First-principles data

Pd3In (P63/mmc), (0001) surface, 9.1 Å film by rVV10 (remark: doubtful) -> electronic density of states near the Fermi level (within about 0.2 eV) 1.056 states/eV per atom
tetragonal Cd<sub>2</sub>Sn<sub>2</sub>Se<sub>3</sub>Te (P4mm, #99) by HSE06 -> computed band gap 0.00 eV
monoclinic CdHg<sub>4</sub>ZnS<sub>6</sub> (Cm, #8) by SCAN+rVV10 (remark: doubtful: the gap is so narrow that the bands may be inverted) -> electron effective mass m* 0.04 m0
ZrS2 (P63mc), Hf substituting for Zr, 1 in 8 by PET-OMat-S+D3(BJ) (machine-learned potential) -> ΔE<sub>sub</sub> -0.10 eV
GaAlP2 (Pmm2) by r2SCAN -> lattice parameter along the a axis 3.865 Å, lattice parameter b 11.60 Å, c 5.463 Å
tetragonal Ti<sub>2</sub>Ni<sub>2</sub>Sn (P4<sub>2</sub>/mnm, #136), neutral Sn vacancy, 40-atom cell by r2SCAN+SOC -> electronic density of states near the Fermi level (within about 0.4 eV) 0.642 states/eV per atom
hexagonal BaPdO<sub>3</sub> (10-10) surface (P6<sub>3</sub>mc, #186), 9.8 Å film by r2SCAN+D3(BJ) -> electron affinity (EA) 2.19 eV
trigonal Hf<sub>3</sub>Co<sub>2</sub>Zn<sub>3</sub> (P31m, #157) by PBEsol -> electronic density of states near the Fermi level (within about 0.4 eV) 0.672 states/eV per atom
tetragonal HfGeO<sub>4</sub> (P-42<sub>1</sub>m, #113) by LDA -> direction-averaged hole mass m<sub>h</sub> (harmonic mean) 1.939 m0
orthorhombic HfPd (Cmcm, #63) by BEEF-vdW -> electronic density of states near the Fermi level (within about 0.4 eV) 0.762 states/eV per atom
6H-BaFeO<sub>3</sub>, As substituting for Fe (site 2 of 2), 1 in 6 by optB88-vdW -> electronic density of states near the Fermi level (within about 0.4 eV) 0.218 states/eV per atom, spin polarization near E<sub>F</sub> -86.73 %, total spin magnetic moment of the cell 17 μ_B, highest spin moment of any atom 3.724 μ_B
triclinic TaNb<sub>5</sub>As<sub>2</sub>P<sub>4</sub> (P1, #1) by HISS -> computed energy gap between occupied and unoccupied states 0.000 eV
Ru2CoNi (P-6m2) by LDA -> net magnetic moment μ 0.17 μ_B/atom
tetragonal MnFePt<sub>2</sub>Ni<sub>12</sub> (P4/mmm, #123), Al substituting for Ni (next to 2 Mn, 8 Ni and 2 Pt), 1 in 24 by r2SCAN -> electronic density of states near the Fermi level (within about 0.4 eV) 0.890 states/eV per atom, spin polarization near E<sub>F</sub> -62.89 %, total spin magnetic moment of the cell 31.54 μ_B, highest spin moment of any atom 3.669 μ_B
hexagonal Zr<sub>6</sub>FeAs<sub>2</sub> (P-62m, #189) by r2SCAN -> lattice parameter along the a axis 7.514 Å, c 3.561 Å, calculated density 7.182 g/cm³, average nearest-neighbor distance ⟨d<sub>NN</sub>⟩ 2.741 Å, average distance from Zr to its 2 nearest neighbors 2.724 Å
Y2CBr2 (R-3m), sheet, 3 layers by optB88-vdW -> electron effective mass m* 0.34 m0
fluorite-type PtSn2 (Fm-3m), (311) surface, 7.8 Å film by r2SCAN -> electronic density of states near the Fermi level (within about 0.2 eV) 0.375 states/eV per atom
triclinic Ga<sub>8</sub>P<sub>5</sub>As<sub>3</sub> (P1, #1), S substituting for As (site 3 of 3), 1 in 6 by r2SCAN (remark: doubtful) -> ΔE<sub>sub</sub> 0.60 eV
Mo3ReS6Te2 (Pmm2) by r2SCAN+rVV10 (remark: doubtful: it includes the strain energy of another functional's geometry) -> formation energy per atom -0.72 eV per atom
monoclinic Sr<sub>4</sub>As<sub>2</sub>ClBr (P2/m, #10) by PBEsol -> direction-averaged hole mass m<sub>h</sub> (harmonic mean) 0.556 m0, G<sub>H</sub> 18.69 GPa, aggregate Young's modulus Y (VRH) 46.62 GPa, highest Gamma-point phonon wavenumber of the calculated cell 175.3 cm-1, Poisson's ratio from the Hill-averaged bulk and shear moduli 0.247, polycrystalline P-wave velocity 3.684 km/s
Gd3TaO7 (C2221), Se substituting for O (site 3 of 5), 1 in 28 by PBEsol -> ΔE<sub>sub</sub> 5.07 eV
Gd2Si2O7 (P21/c), (010) surface, 11.0 Å film by HSE06 -> computed band gap 5.44 eV
triclinic CdZn<sub>2</sub>HgS<sub>3</sub>Se (P1, #1) by PBEsol -> formation energy per atom -0.55 eV per atom
trigonal SrLaIr<sub>2</sub>Ga<sub>2</sub> (11-20) surface (P-3m1, #164), 8.6 Å film by LDA (remark: doubtful: it includes the strain energy of another functional's geometry) -> E<sub>surf</sub> 1.11 J/m²